* wurtzite ZnTe (space group P63mc): the study of doping limits (r2SCAN+rVV10, against HSE06's band edges) n-type doping limit below the conduction-band bottom 0.57 eV, p-type doping limit above the valence-band top -0.78 eV
* ZnInGeAs3 (space group C2221), (310) surface: r2SCAN meta-GGA adsorption energy of whole H2 in r2SCAN -0.05 eV
* CNb2 (space group Pnma), temperature: 1600: PET-MAD, by classical dynamics mean linear thermal expansion from 300 K to 1600 K in dynamics under a universal potential 5.7 10⁻⁶/K
* Fe2Ge3Mn (010) (space group Cmmm): r2SCAN meta-GGA surface energy 1.3 J/m2
* CaOTi3 (space group Cmcm): r2SCAN meta-GGA energy of formation -1.0 eV/atom
* ordered Hg0.75Cd0.25Se (space group Pmn2_1): r2SCAN+rVV10 density 7.40 g/cm³, energy above competing phases 25 meV/atom, cohesive energy 2.14 eV/atom
* As2Cu (space group P2_1/c): r2SCAN meta-GGA volume 19 Å³/atom
* HP3-S2Si: r2SCAN meta-GGA electrons' distance to the next band at their edge 1.25 eV, holes' least distance to the next band, among the states near their edge 0.19 eV, hole mass in the lightest direction 1.32 mₑ, hole mass in the heaviest direction 1.43 mₑ, distance from the holes' edge to the other spin's 0.00 eV, holes' distance to the next band at their edge 0.58 eV
* O10Sn4Ti (space group P-1): py-sc-fermi, on r2SCAN's energies with HSE06's band edges log10 of the free electrons per cm³ at 300 K 12.9, Fermi level at 300 K, below the conduction-band bottom 0.42 eV
* Ni7Si3 (space group C2/m), lithium at an interstitial site (Li_i): r2SCAN meta-GGA (remark: with the framework broken) binding energy of one added Li atom -2.06 eV
* Ni3PdGe4 (space group P21/m), (001) surface, no spin: r2SCAN meta-GGA surface energy 1.1 J/m2
* Al4FeTh (space group Pmma): r2SCAN meta-GGA (remark: the magnetic order is undecided) net moment 0.0 μB/atom